Calculated properties

[HISS] SiO2 on Si(001) under 1.5% biaxial tension, Si dangling bond (backed by three Si, a model of the Pb1 centre) near the interface, 1.1 Å deep in Si, measured from interface 1 (remark: one site in one model; one charge is only metastable; the same calculation in HSE06 failed its lab check): defect level (0/-1) above EV of silicon = 1.35 eV
[TASK] interstitial H near the interface of HfO₂/SiO₂ on Si(001), 0.2 Å into the amorphous SiO₂ film, measured from interface 1 (top (001) surface of Si in contact with SiO₂), bonds to Si: 2 at charge +1, 1 at charge -1 (remark: one site in one model; a metastable level in HSE06; the same calculation in HSE06 missed its lab check): defect level (0/-1) above EV of silicon = 0.16 eV
[HISS] regular Si-Si bond with added H near the interface of Si4O5N2 on Si(001), 1.0 Å deep in Si, measured from interface 1 (remark: one site in one model; the passivant doesn't stay bonded at the defect; the defect moves or rebonds away from this site; the same calculation in HSE06 missed its lab check): defect level (+1/0) above EV of silicon = 1.18 eV
[r2SCAN meta-GGA] interstitial hydrogen near the interface between Si₃N₄ and Si(001), d = 0.5 Å into Si from interface 1, N-bonded (1) for q = +1, Si-bonded (1) for q = -1 (remark: one site in one model; its depth differs with its charge; the same calculation in HSE06 missed its lab check): defect level (+1/-1) above EV of silicon = 0.57 eV